Formula & Space group & Case & Method & Wavenumber of the lowest-lying optical phonon at the Brillouin zone centre (negative if imaginary) [1/cm] \\
\hline
CrCuTe₄ & P2/m, No. 10 & biaxial ε∥ = -3%, (100) plane & MACE-MPA-0 (machine-learned potential) & 47.53 \\